Relaxed structures from a DFT study of O on P's site at the antiphase boundary on (110) in GaP (F-43m)

They can include metastable forms and reference structures, such as a clean host or a free molecule. Learned potentials proposed many of the starting structures, and made any amorphous part.

A guest at one site (Ga108OP107, charge +1), relaxed in r2SCAN:
216
Lattice="0 10.904 0 -11.5654 0 0 0 0 34.7401" pbc="T T T"
Ga -9.636 2.972 0.878
Ga -5.773 2.957 0.939
Ga -1.934 2.957 0.939
P -7.703 4.32 0.922
P -3.854 4.332 0.945
P -0.005 4.32 0.922
Ga -9.636 8.404 0.938
Ga -5.779 8.4 0.939
Ga -1.928 8.4 0.939
P -7.707 9.762 0.935
P -3.854 9.762 0.927
P 0 9.762 0.935
Ga -7.682 0.215 2.849
Ga -3.854 0.208 2.845
Ga -0.025 0.215 2.849
P -9.636 1.552 2.808
Ga -7.7 5.705 2.819
Ga -0.007 5.705 2.819
P -5.772 1.585 2.881
P -1.935 1.585 2.881
Ga -3.853 5.692 2.87
P -9.636 7.052 2.893
P -5.785 7.069 2.91
P -1.922 7.07 2.911
Ga -9.637 3.194 4.408
Ga -5.768 2.936 4.817
Ga -1.94 2.936 4.818
P -7.676 4.338 4.762
P -3.854 4.316 4.78
P -0.032 4.338 4.762
Ga -9.636 8.423 4.828
P -11.518 9.841 4.822
P -7.755 9.84 4.821
P -3.854 9.771 4.774
Ga -5.807 8.446 4.858
Ga -1.9 8.447 4.858
P -5.833 1.508 6.748
P -1.874 1.508 6.748
P -9.637 6.962 6.737
P -5.797 6.954 6.734
P -1.911 6.954 6.734
Ga -3.853 0.085 6.777
Ga -11.545 5.535 6.804
Ga -7.729 5.535 6.804
Ga -3.854 5.553 6.783
Ga -11.456 0.128 6.885
Ga -7.815 0.126 6.885
O -9.638 1.33 7.18
P -9.637 2.352 8.531
Ga -11.513 3.896 8.585
Ga -7.761 3.896 8.585
Ga -3.854 4.003 8.634
Ga -3.854 9.451 8.639
P -5.776 2.588 8.677
P -1.932 2.588 8.677
P -9.637 8.008 8.693
P -5.793 8.048 8.659
P -1.915 8.048 8.659
Ga -11.532 9.434 8.703
Ga -7.742 9.434 8.704
Ga -9.637 1.117 10.584
Ga -5.778 1.128 10.594
Ga -1.93 1.128 10.594
P -11.543 5.171 10.59
P -7.73 5.171 10.59
P -3.854 5.235 10.627
Ga -9.637 6.545 10.601
Ga -5.806 6.562 10.568
Ga -1.902 6.562 10.568
P -3.854 10.672 10.639
P -7.706 10.674 10.678
P -0.002 10.673 10.678
P -9.637 2.502 12.503
P -5.778 2.508 12.513
P -1.93 2.508 12.513
Ga -11.563 3.862 12.547
Ga -7.711 3.862 12.547
P -9.637 7.943 12.513
P -5.788 7.935 12.504
P -1.92 7.935 12.504
Ga -3.854 9.297 12.547
Ga -3.854 3.875 12.552
Ga -7.706 9.301 12.578
Ga -0.002 9.301 12.578
Ga -9.637 1.136 14.45
Ga -5.778 1.135 14.454
Ga -1.93 1.135 14.454
P -11.564 5.226 14.46
P -7.71 5.226 14.46
P -3.854 5.228 14.47
Ga -9.637 6.586 14.46
Ga -5.782 6.585 14.457
Ga -1.926 6.585 14.457
P -7.708 10.68 14.474
P -3.854 10.67 14.457
P 0 10.68 14.474
P -9.637 2.502 16.381
P -5.78 2.501 16.384
P -1.928 2.501 16.384
Ga -7.709 3.863 16.385
Ga -3.854 3.864 16.391
Ga 0.001 3.863 16.385
P -9.637 7.956 16.387
P -5.782 7.955 16.384
P -1.926 7.955 16.384
Ga -7.709 9.319 16.397
Ga -3.854 9.317 16.388
Ga 0.001 9.319 16.397
Ga -9.637 1.143 18.324
Ga -5.781 1.142 18.325
Ga -1.927 1.142 18.325
P -7.709 5.232 18.299
P -3.854 5.233 18.304
P 0.001 5.232 18.299
Ga -9.637 6.593 18.325
Ga -5.782 6.594 18.324
Ga -1.926 6.594 18.324
P -11.564 10.686 18.308
P -7.709 10.686 18.308
P -3.854 10.685 18.302
Ga -7.709 3.873 20.221
Ga -3.854 3.873 20.224
Ga 0.001 3.873 20.221
Ga -11.564 9.324 20.226
Ga -7.709 9.324 20.226
Ga -3.854 9.324 20.222
P -9.637 2.512 20.257
P -5.781 2.512 20.259
P -1.927 2.512 20.259
P -9.637 7.962 20.259
P -5.782 7.963 20.258
P -1.926 7.963 20.258
P -7.709 5.231 22.135
P -3.854 5.231 22.137
P 0.001 5.231 22.135
P -11.564 10.683 22.138
P -7.709 10.683 22.138
P -3.854 10.683 22.135
Ga -9.637 1.134 22.19
Ga -5.781 1.134 22.191
Ga -1.927 1.134 22.191
Ga -9.637 6.586 22.191
Ga -5.781 6.586 22.191
Ga -1.927 6.586 22.191
P -9.637 2.59 24.098
P -5.781 2.589 24.1
P -1.926 2.589 24.1
Ga -7.709 3.997 24.137
Ga -3.854 3.997 24.139
Ga 0.001 3.997 24.137
P -9.637 8.041 24.1
P -5.781 8.041 24.1
P -1.926 8.041 24.1
Ga -11.564 9.449 24.14
Ga -7.709 9.449 24.14
Ga -3.854 9.45 24.138
Ga -7.709 0.094 25.991
Ga -3.854 0.094 25.989
Ga 0.001 0.094 25.991
P -9.637 1.502 26.03
P -5.781 1.503 26.033
P -1.926 1.503 26.033
Ga -11.564 5.547 25.988
Ga -7.709 5.547 25.988
Ga -3.854 5.546 25.991
P -9.637 6.955 26.033
P -5.781 6.954 26.032
P -1.926 6.954 26.032
Ga -9.636 2.959 27.932
Ga -5.781 2.958 27.937
Ga -1.926 2.958 27.937
Ga -9.636 8.41 27.938
Ga -5.781 8.409 27.937
Ga -1.927 8.409 27.937
P -11.564 4.313 27.994
P -7.709 4.313 27.994
P -3.854 4.313 27.997
P -7.709 9.764 27.997
P -3.854 9.765 27.995
P 0.001 9.764 27.997
Ga -7.708 0.218 29.907
Ga -3.854 0.219 29.905
Ga 0 0.218 29.907
P -9.636 1.578 29.866
P -5.781 1.581 29.874
P -1.926 1.581 29.874
Ga -7.709 5.672 29.904
Ga -3.854 5.671 29.908
Ga 0.001 5.672 29.904
P -9.636 7.034 29.875
P -5.781 7.033 29.875
P -1.927 7.033 29.875
Ga -5.78 2.948 31.804
Ga -1.927 2.948 31.804
Ga -9.636 2.951 31.789
P -7.708 4.309 31.826
P -3.854 4.309 31.833
P 0.001 4.309 31.826
Ga -9.636 8.402 31.806
Ga -5.78 8.401 31.805
Ga -1.927 8.401 31.805
P -7.708 9.762 31.833
P -3.854 9.763 31.829
P 0 9.762 31.833
Ga -7.702 0.223 33.746
Ga -3.854 0.223 33.742
Ga -0.005 0.223 33.746
P -9.636 1.58 33.726
Ga -7.707 5.681 33.732
Ga -3.854 5.676 33.744
Ga -0.001 5.681 33.732
P -9.636 7.04 33.75
P -5.78 7.04 33.749
P -1.928 7.04 33.749
P -5.778 1.591 33.752
P -1.929 1.591 33.752

A guest at one site (Ga108OP107, charge +1), relaxed in r2SCAN:
216
Lattice="0 10.904 0 -11.5654 0 0 0 0 34.7401" pbc="T T T"
Ga -9.638 2.874 0.909
P -7.71 4.23 0.949
P -0.001 4.23 0.949
P -7.706 9.666 0.927
P -0.004 9.666 0.927
Ga -5.782 2.869 0.961
Ga -1.928 2.869 0.961
P -3.855 4.233 0.952
Ga -9.638 8.309 0.957
Ga -5.787 8.301 0.965
Ga -1.923 8.301 0.965
P -3.855 9.665 0.958
Ga -7.709 0.128 2.831
Ga -0.001 0.128 2.832
P -9.638 1.477 2.796
Ga -3.855 0.148 2.86
P -5.785 1.506 2.905
P -1.925 1.506 2.905
Ga -11.544 5.547 2.904
Ga -7.732 5.547 2.903
Ga -3.855 5.603 2.868
P -9.638 6.935 2.903
P -5.803 6.935 2.918
P -1.907 6.935 2.919
Ga -9.638 2.656 4.822
Ga -5.782 2.904 4.828
Ga -1.928 2.904 4.829
P -11.51 4.167 4.841
P -7.766 4.167 4.841
P -3.855 4.263 4.803
Ga -9.638 8.352 4.791
Ga -5.797 8.356 4.82
Ga -1.913 8.357 4.82
P -11.559 9.713 4.779
P -7.716 9.712 4.777
P -3.855 9.702 4.794
O -9.637 1.134 5.999
Ga -11.259 0.237 6.669
Ga -8.015 0.235 6.667
P -5.872 1.477 6.749
P -1.838 1.477 6.75
Ga -3.855 0.105 6.754
Ga -11.544 5.484 6.811
Ga -7.732 5.484 6.811
Ga -3.856 5.559 6.775
P -9.638 6.923 6.756
P -5.811 6.927 6.757
P -1.9 6.928 6.757
P -5.811 2.633 8.635
P -1.902 2.633 8.635
Ga -3.857 4 8.626
P -5.841 8.145 8.609
P -1.87 8.145 8.609
Ga -3.856 9.476 8.621
Ga -11.465 9.586 8.583
Ga -7.812 9.586 8.582
P -9.64 2.493 8.68
Ga -11.451 3.941 8.707
Ga -7.828 3.939 8.706
P -9.638 8.059 8.653
Ga -5.794 1.192 10.57
Ga -1.919 1.192 10.57
Ga -9.639 1.273 10.643
P -7.704 5.308 10.621
P -3.856 5.329 10.576
P -0.009 5.309 10.622
Ga -9.639 6.641 10.6
Ga -5.802 6.686 10.557
Ga -1.911 6.686 10.558
P -3.856 10.746 10.601
P -11.545 10.763 10.623
P -7.733 10.763 10.623
P -5.78 2.59 12.488
P -1.932 2.59 12.489
Ga -3.856 3.964 12.515
P -9.639 8.039 12.509
P -5.781 8.039 12.502
P -1.931 8.04 12.502
Ga -7.709 9.398 12.534
Ga -3.856 9.399 12.539
Ga -0.003 9.397 12.535
P -9.639 2.601 12.579
Ga -7.711 3.951 12.552
Ga -0.002 3.951 12.553
Ga -5.783 1.221 14.436
Ga -1.929 1.221 14.436
P -3.856 5.305 14.45
Ga -9.639 6.668 14.448
Ga -5.78 6.669 14.445
Ga -1.932 6.669 14.445
Ga -9.639 1.217 14.485
P -7.707 5.312 14.468
P -0.006 5.313 14.468
P -7.71 10.76 14.456
P -3.856 10.763 14.454
P -0.002 10.76 14.456
P -9.639 2.574 16.412
P -5.784 2.571 16.379
P -1.929 2.571 16.379
Ga -7.71 3.935 16.384
Ga -3.856 3.933 16.371
Ga -0.002 3.935 16.384
P -9.639 8.026 16.384
P -5.781 8.025 16.382
P -1.931 8.025 16.382
Ga -7.709 9.387 16.375
Ga -3.856 9.39 16.376
Ga -0.004 9.387 16.375
Ga -9.639 1.197 18.334
Ga -5.784 1.198 18.314
Ga -1.928 1.198 18.314
P -7.71 5.29 18.307
P -3.856 5.286 18.299
P -0.002 5.29 18.307
Ga -9.639 6.651 18.316
Ga -5.782 6.651 18.316
Ga -1.93 6.651 18.316
P -7.711 10.739 18.304
P -3.856 10.741 18.303
P -0.001 10.739 18.304
Ga -7.711 3.914 20.219
Ga -3.856 3.913 20.214
Ga -0.001 3.914 20.22
Ga -7.71 9.364 20.216
Ga -3.856 9.366 20.216
Ga -0.002 9.364 20.217
P -9.639 2.552 20.273
P -5.784 2.55 20.261
P -1.928 2.55 20.261
P -9.639 8.002 20.263
P -5.782 8.002 20.262
P -1.93 8.002 20.262
P -7.71 5.254 22.146
P -3.856 5.252 22.143
P -0.001 5.254 22.146
P -7.711 10.704 22.144
P -3.856 10.705 22.144
P -0.001 10.704 22.144
Ga -9.638 1.157 22.193
Ga -5.783 1.158 22.187
Ga -1.928 1.158 22.187
Ga -9.638 6.61 22.188
Ga -5.782 6.61 22.188
Ga -1.929 6.61 22.188
P -9.638 2.593 24.111
P -5.783 2.592 24.11
P -1.928 2.592 24.11
Ga -7.71 4.001 24.141
Ga -3.856 4.001 24.139
Ga -0.001 4.001 24.141
P -9.638 8.045 24.11
P -5.783 8.045 24.11
P -1.929 8.045 24.11
Ga -7.71 9.453 24.139
Ga -3.856 9.454 24.14
Ga -0.001 9.453 24.139
Ga -7.711 0.08 26.002
Ga -3.855 0.08 26.004
Ga 0 0.08 26.002
P -9.638 1.489 26.032
P -5.783 1.489 26.033
P -1.928 1.489 26.033
Ga -7.71 5.532 26.004
Ga -3.855 5.531 26.003
Ga -0.001 5.532 26.004
P -9.638 6.941 26.033
P -5.782 6.941 26.033
P -1.929 6.941 26.033
Ga -9.638 2.926 27.95
Ga -5.783 2.924 27.956
Ga -1.928 2.924 27.956
P -7.71 4.282 28
P -3.855 4.28 27.999
P -0.001 4.282 28
Ga -9.638 8.375 27.955
Ga -5.782 8.375 27.956
Ga -1.928 8.375 27.956
P -7.71 9.731 27.996
P -3.855 9.733 28
P -0.001 9.731 27.996
Ga -7.71 0.169 29.921
Ga -3.855 0.17 29.928
Ga 0 0.169 29.921
P -9.638 1.531 29.869
P -5.783 1.531 29.881
P -1.927 1.531 29.881
Ga -7.709 5.621 29.929
Ga -3.855 5.619 29.927
Ga -0.001 5.621 29.929
P -9.638 6.982 29.881
P -5.782 6.983 29.881
P -1.929 6.983 29.881
Ga -9.638 2.884 31.809
Ga -5.782 2.881 31.829
Ga -1.928 2.881 31.829
P -7.709 4.245 31.843
P -3.855 4.242 31.84
P -0.001 4.245 31.843
Ga -9.638 8.336 31.825
Ga -5.781 8.336 31.826
Ga -1.929 8.336 31.826
P -7.709 9.696 31.833
P -3.855 9.699 31.842
P -0.001 9.696 31.833
P -9.638 1.507 33.73
Ga -7.709 0.146 33.756
Ga -3.855 0.139 33.775
Ga -0.001 0.146 33.756
P -5.78 1.508 33.765
P -1.93 1.508 33.765
Ga -7.707 5.602 33.769
Ga -3.855 5.596 33.764
Ga -0.003 5.602 33.769
P -9.638 6.96 33.757
P -5.779 6.96 33.758
P -1.931 6.96 33.758

A guest at one site (Ga108OP107, charge +1), relaxed in r2SCAN:
216
Lattice="0 10.904 0 -11.5654 0 0 0 0 34.7401" pbc="T T T"
Ga -9.636 2.933 0.949
Ga -5.783 2.935 0.947
Ga -1.931 2.933 0.949
P -7.71 4.297 0.943
P -3.857 4.297 0.943
P -0.001 4.28 1.029
Ga -9.662 8.354 0.983
Ga -5.783 8.411 0.971
Ga -1.905 8.354 0.983
P -7.739 9.749 0.979
P -3.827 9.749 0.979
P -0.001 9.742 0.953
Ga -7.725 0.241 2.881
Ga -3.841 0.241 2.881
Ga -0.001 0.207 2.857
P -9.682 1.621 2.922
P -5.783 1.583 2.898
P -1.885 1.621 2.922
Ga -7.702 5.663 2.852
Ga -3.865 5.663 2.852
P -5.783 7.032 2.899
Ga 0 5.539 3.034
P -9.665 6.965 2.951
P -1.901 6.965 2.951
O 0 4.318 4.733
Ga -5.783 2.94 4.829
Ga -9.763 3.055 4.818
Ga -1.804 3.054 4.819
P -7.75 4.324 4.771
P -3.816 4.324 4.772
Ga -9.638 8.411 4.821
Ga -5.783 8.418 4.819
Ga -1.928 8.41 4.82
P -7.718 9.77 4.773
P -3.849 9.77 4.773
P -0.001 9.764 4.772
Ga 0 5.399 6.588
Ga -7.738 0.135 6.748
Ga -3.829 0.135 6.748
P -5.783 1.511 6.737
P -9.687 1.563 6.71
P -1.88 1.562 6.711
P -9.651 6.917 6.675
P -1.916 6.917 6.675
P -5.783 6.972 6.72
Ga 0 0.096 6.774
Ga -7.701 5.556 6.772
Ga -3.865 5.556 6.772
Ga -7.704 4.015 8.626
Ga -3.863 4.015 8.626
Ga -0.001 3.953 8.575
P -9.662 8.01 8.618
P -1.905 8.01 8.618
P -5.783 8.084 8.633
Ga -0.001 9.445 8.615
Ga -7.745 9.464 8.599
Ga -3.821 9.464 8.599
P -9.629 2.594 8.663
P -5.783 2.598 8.667
P -1.938 2.594 8.663
Ga -9.64 1.133 10.58
Ga -5.783 1.133 10.569
Ga -1.927 1.133 10.58
P -0.001 5.245 10.554
P -7.704 5.252 10.62
P -3.863 5.252 10.62
Ga -9.636 6.597 10.561
Ga -5.783 6.624 10.566
Ga -1.93 6.597 10.561
P -7.717 10.68 10.611
P -3.849 10.68 10.611
P 0 10.68 10.615
P -9.637 2.527 12.491
P -5.783 2.516 12.494
P -1.929 2.527 12.491
Ga -7.705 3.888 12.538
Ga -3.861 3.888 12.538
Ga 0 3.888 12.5
P -9.641 7.971 12.492
P -5.783 7.98 12.503
P -1.926 7.971 12.492
Ga -7.714 9.335 12.542
Ga -3.852 9.335 12.542
Ga -0.001 9.334 12.544
Ga -9.64 1.162 14.442
Ga -5.783 1.157 14.445
Ga -1.927 1.162 14.442
P -0.001 5.244 14.429
Ga -9.639 6.607 14.439
Ga -5.783 6.609 14.446
Ga -1.928 6.607 14.439
P -7.71 5.246 14.456
P -3.857 5.246 14.456
P -7.714 10.701 14.453
P -3.853 10.701 14.453
P -0.001 10.702 14.454
P -9.639 2.521 16.376
P -5.783 2.518 16.378
P -1.928 2.521 16.376
Ga -7.71 3.883 16.383
Ga -3.856 3.883 16.383
Ga -0.001 3.884 16.367
P -9.639 7.97 16.373
P -5.783 7.973 16.378
P -1.927 7.97 16.373
Ga -7.713 9.336 16.38
Ga -3.854 9.336 16.379
Ga -0.001 9.336 16.38
Ga -9.639 1.156 18.319
Ga -5.783 1.155 18.32
Ga -1.927 1.156 18.319
P -7.71 5.247 18.3
P -3.856 5.247 18.3
P -0.001 5.245 18.291
Ga -9.639 6.608 18.318
Ga -5.783 6.609 18.32
Ga -1.928 6.608 18.318
P -7.712 10.698 18.299
P -3.855 10.698 18.299
P -0.001 10.697 18.3
Ga -7.711 3.882 20.223
Ga -3.856 3.882 20.223
Ga -0.001 3.883 20.219
Ga -7.712 9.334 20.222
Ga -3.855 9.334 20.222
Ga -0.001 9.334 20.223
P -9.639 2.52 20.259
P -5.783 2.519 20.259
P -1.928 2.52 20.259
P -9.639 7.97 20.258
P -5.783 7.972 20.26
P -1.928 7.97 20.258
P -7.711 5.235 22.141
P -3.856 5.235 22.141
P -0.001 5.234 22.141
P -7.712 10.687 22.141
P -3.855 10.687 22.141
P -0.001 10.687 22.141
Ga -9.639 1.14 22.194
Ga -5.783 1.139 22.194
Ga -1.928 1.14 22.194
Ga -9.638 6.591 22.194
Ga -5.783 6.592 22.194
Ga -1.928 6.591 22.194
P -9.638 2.59 24.109
P -5.783 2.588 24.109
P -1.928 2.589 24.11
Ga -7.71 3.999 24.146
Ga -3.856 3.999 24.146
Ga -0.001 3.999 24.149
P -9.639 8.04 24.11
P -5.783 8.042 24.109
P -1.928 8.04 24.11
Ga -7.712 9.451 24.146
Ga -3.855 9.451 24.146
Ga -0.001 9.45 24.146
Ga -7.712 0.09 26.003
Ga -3.855 0.09 26.003
Ga -0.001 0.09 26.002
P -9.639 1.501 26.043
P -5.783 1.499 26.043
P -1.927 1.501 26.043
Ga -7.71 5.543 26.002
Ga -3.856 5.543 26.002
Ga -0.001 5.541 26.011
P -9.638 6.951 26.044
P -5.783 6.954 26.043
P -1.928 6.951 26.044
Ga -5.783 2.949 27.953
Ga -9.639 2.951 27.954
Ga -1.928 2.951 27.954
P -7.71 4.306 28.009
P -3.856 4.306 28.009
P -0.001 4.307 28.023
Ga -9.639 8.4 27.956
Ga -5.783 8.403 27.953
Ga -1.927 8.4 27.956
P -7.713 9.758 28.012
P -3.854 9.758 28.012
P -0.001 9.758 28.01
Ga -7.713 0.208 29.928
Ga -3.853 0.208 29.928
Ga -0.001 0.209 29.924
P -9.639 1.573 29.894
P -5.783 1.568 29.891
P -1.927 1.573 29.894
Ga -7.709 5.657 29.925
Ga -3.858 5.657 29.925
Ga -0.001 5.656 29.948
P -9.638 7.018 29.896
P -5.783 7.022 29.89
P -1.928 7.018 29.896
Ga -9.638 2.936 31.831
Ga -5.783 2.924 31.831
Ga -1.929 2.936 31.831
Ga -9.641 8.383 31.83
Ga -5.783 8.386 31.824
Ga -1.926 8.383 31.83
P -0.001 9.745 31.846
P -7.707 4.294 31.851
P -3.86 4.294 31.851
P -0.001 4.297 31.889
P -7.714 9.744 31.851
P -3.853 9.744 31.851
Ga -7.719 0.192 33.773
Ga -3.847 0.192 33.773
Ga -0.001 0.2 33.761
P -9.64 1.565 33.769
P -5.783 1.551 33.775
P -1.927 1.565 33.77
Ga -7.705 5.664 33.762
Ga -3.862 5.664 33.763
Ga -0.001 5.664 33.818
P -9.638 7.02 33.78
P -5.783 7.04 33.777
P -1.929 7.02 33.78

A guest at one site (Ga108OP107, charge +1), relaxed in r2SCAN:
216
Lattice="0 10.904 0 -11.5654 0 0 0 0 34.7401" pbc="T T T"
Ga -5.779 2.934 0.943
P -7.707 4.296 0.936
P -3.857 4.296 0.94
Ga -1.929 2.929 0.95
Ga -9.638 2.951 0.951
Ga -9.676 8.34 0.993
Ga -5.779 8.402 0.958
Ga -1.924 8.378 0.965
P -7.738 9.72 0.952
P -0.005 9.748 0.956
P -3.839 9.765 0.969
P -0.011 4.29 1.053
Ga -7.678 0.188 2.85
Ga -7.727 5.662 2.836
Ga -3.888 5.674 2.842
Ga -3.819 0.25 2.879
Ga -0.011 0.202 2.871
P -9.635 1.56 2.883
P -5.769 1.576 2.892
P -1.873 1.645 2.939
P -5.808 7.034 2.893
P -1.952 7.014 2.921
P -9.703 6.944 2.959
Ga -0.095 5.567 3.062
O -0.323 4.514 4.734
Ga -9.331 2.748 4.848
Ga -5.72 2.929 4.827
Ga -1.791 3.155 4.804
P -7.66 4.332 4.777
P -3.829 4.345 4.766
Ga -9.64 8.397 4.82
Ga -5.782 8.411 4.819
Ga -1.95 8.415 4.821
P -7.716 9.755 4.769
P -3.858 9.781 4.773
P -0.004 9.752 4.775
Ga -0.077 5.401 6.532
Ga -3.803 0.142 6.749
P -5.766 1.504 6.739
P -1.873 1.598 6.682
P -9.679 6.896 6.662
P -1.945 6.94 6.693
P -5.796 6.969 6.727
Ga -7.68 0.076 6.768
Ga -0.032 0.087 6.768
P -9.644 1.472 6.773
Ga -7.716 5.555 6.792
Ga -3.88 5.559 6.776
Ga -0.008 3.966 8.532
Ga -7.695 4.008 8.636
Ga -3.857 4.011 8.625
P -9.671 7.999 8.605
P -1.918 8.021 8.634
P -5.77 8.071 8.645
Ga -7.733 9.424 8.618
Ga -0.008 9.444 8.618
Ga -3.82 9.475 8.602
P -9.626 2.598 8.669
P -5.778 2.593 8.668
P -1.933 2.591 8.657
P -11.564 5.235 10.537
Ga -9.641 1.133 10.585
Ga -5.785 1.129 10.572
Ga -1.928 1.133 10.575
P -3.858 5.243 10.622
P -7.704 5.251 10.623
Ga -9.642 6.593 10.555
Ga -5.776 6.613 10.573
Ga -1.928 6.591 10.562
P -7.721 10.675 10.61
P -3.852 10.682 10.617
P -0.001 10.68 10.616
P -9.638 2.526 12.494
P -5.786 2.514 12.495
P -1.928 2.523 12.489
Ga -7.707 3.886 12.541
Ga -3.86 3.881 12.54
Ga -0.002 3.887 12.491
P -9.642 7.967 12.488
P -5.783 7.976 12.504
P -1.925 7.967 12.492
Ga -7.716 9.331 12.542
Ga -3.852 9.331 12.542
Ga -0.001 9.331 12.544
Ga -9.641 1.159 14.443
Ga -5.784 1.153 14.445
Ga -1.927 1.159 14.441
P -0.002 5.241 14.423
Ga -9.641 6.604 14.437
Ga -5.784 6.606 14.447
Ga -1.928 6.604 14.439
P -7.711 5.244 14.457
P -3.857 5.243 14.455
P -7.715 10.698 14.452
P -3.853 10.699 14.453
P -0.001 10.698 14.454
P -9.64 2.519 16.376
P -5.785 2.516 16.378
P -1.929 2.519 16.375
Ga -7.711 3.881 16.382
Ga -3.858 3.881 16.382
Ga -0.002 3.882 16.363
P -9.641 7.967 16.372
P -5.784 7.971 16.378
P -1.928 7.967 16.373
Ga -7.714 9.332 16.379
Ga -3.855 9.333 16.379
Ga -0.002 9.333 16.38
Ga -9.641 1.154 18.319
Ga -5.785 1.152 18.319
Ga -1.929 1.155 18.318
P -7.712 5.245 18.3
P -3.858 5.244 18.299
P -0.002 5.243 18.289
Ga -9.641 6.606 18.316
Ga -5.785 6.607 18.32
Ga -1.929 6.606 18.317
P -7.714 10.695 18.298
P -3.856 10.696 18.298
P -0.002 10.695 18.299
Ga -7.713 3.88 20.222
Ga -3.858 3.88 20.221
Ga -0.003 3.881 20.217
Ga -7.714 9.332 20.221
Ga -3.857 9.332 20.221
Ga -0.003 9.332 20.221
P -9.641 2.518 20.258
P -5.785 2.517 20.258
P -1.93 2.518 20.257
P -9.641 7.969 20.257
P -5.785 7.971 20.258
P -1.93 7.969 20.257
P -7.713 5.234 22.14
P -3.858 5.234 22.14
P -0.003 5.233 22.14
P -7.714 10.686 22.14
P -3.857 10.686 22.14
P -0.003 10.685 22.14
Ga -9.641 1.139 22.193
Ga -5.786 1.137 22.193
Ga -1.93 1.139 22.192
Ga -9.641 6.59 22.193
Ga -5.786 6.59 22.193
Ga -1.93 6.589 22.193
P -9.641 2.589 24.108
P -5.786 2.587 24.107
P -1.931 2.589 24.108
Ga -7.713 3.997 24.144
Ga -3.859 3.998 24.144
Ga -0.003 3.998 24.148
P -9.642 8.039 24.109
P -5.786 8.041 24.107
P -1.93 8.039 24.108
Ga -7.715 9.449 24.145
Ga -3.858 9.45 24.144
Ga -0.003 9.449 24.145
Ga -7.715 0.089 26.001
Ga -3.858 0.09 26.001
Ga -0.004 0.09 26
P -9.642 1.5 26.042
P -5.787 1.498 26.041
P -1.93 1.5 26.042
Ga -7.713 5.542 26
Ga -3.859 5.542 26
Ga -0.004 5.54 26.01
P -9.642 6.95 26.043
P -5.786 6.953 26.04
P -1.931 6.951 26.042
Ga -5.787 2.948 27.95
Ga -9.643 2.951 27.954
Ga -1.931 2.951 27.952
P -7.714 4.305 28.007
P -3.86 4.305 28.006
P -0.004 4.307 28.023
Ga -9.643 8.4 27.955
Ga -5.787 8.403 27.95
Ga -1.931 8.4 27.954
P -7.716 9.758 28.009
P -3.858 9.758 28.009
P -0.004 9.758 28.009
Ga -7.718 0.207 29.924
Ga -3.857 0.207 29.924
Ga -0.004 0.209 29.923
P -9.643 1.574 29.894
P -5.788 1.567 29.888
P -1.93 1.572 29.891
Ga -7.714 5.658 29.921
Ga -3.861 5.657 29.922
Ga -0.005 5.656 29.949
P -9.643 7.019 29.896
P -5.787 7.022 29.887
P -1.932 7.018 29.893
Ga -9.644 2.938 31.83
Ga -5.789 2.927 31.825
Ga -1.931 2.934 31.828
P -7.713 4.296 31.848
P -3.862 4.292 31.846
Ga -9.646 8.382 31.83
Ga -5.787 8.388 31.82
Ga -1.929 8.382 31.826
P -7.719 9.744 31.848
P -3.857 9.745 31.848
P -0.005 9.747 31.847
P -0.006 4.299 31.892
Ga -7.728 0.195 33.767
Ga -3.857 0.2 33.764
Ga -0.006 0.202 33.762
P -9.648 1.572 33.774
P -5.793 1.555 33.769
P -1.932 1.566 33.767
Ga -7.709 5.668 33.757
Ga -3.86 5.659 33.757
Ga -0.006 5.658 33.828
P -9.646 7.017 33.781
P -5.781 7.033 33.768
P -1.931 7.021 33.776
